DFT results

Within r2SCAN+rVV10, Nd4Te3Zn (Cmmm) is found to have a width of the hyperbolic energy window of 0.00 eV, a CIELAB chroma of 8, a L* of 63, a CIELAB a* of 5, a CIE 1976 colour parameter b* of 5.9 and a lowest plasma energy ħω_p over all polarisations of 2.03 eV.